When the reaction Si-CH3 + H2 → Si-H + CH4 of one molecule with one Si-CH3 bond in organosilicate glass (SiCOH) with CH3/Si = 1 (Si22C22O33H66 model) (reactant complex at a single typical site: bond length 1.84 Å, Si under attack with 3 O and 1 C neighbors, departing C with 3 H and 1 Si neighbors at 110°, 111° and 113° to the bond) is calculated with r²SCAN+rVV10 (remark: the glass is a bond-switching model), the partial charge of the attacked silicon from Bader analysis is 3.15 e, the atoms-in-molecules (AIM) net charge of the leaving carbon is -0.75 e, the net atomic charge of the molecule's attacking H from Bader analysis is -0.03 e and the Bader charge on the transferred H atom is 0.03 e.